[PBEsol] FeCo2Ni [#123], constrained to the FePt2Ni lattice: near-Fermi-level density of states (DOS, window half-width ≈ 0.2 eV) = 1.164 states/eV per atom, spin polarisation in the vicinity of the Fermi level = -69.95 %, largest on-site spin moment = 2.896 Bohr magnetons
[LDA] Mg2ScTa [#25], biaxial ε∥ = +1.6%, (001) plane: near-Fermi-level density of states (DOS, window half-width ≈ 0.2 eV) = 0.858 states/eV per atom, strain energy Es = 3.130 meV/atom, mean biaxial stress (tension positive) = 1.877 GPa